Calculated properties

| compound | symmetry | theory | E_f [eV per atom] |
|---|---|---|---|
| CsN₃·H₂O | Pnma | DFT (r2SCAN) | -0.5 |
| P₄O₇S | P2₁/m | r2SCAN+rVV10 | -1.7 |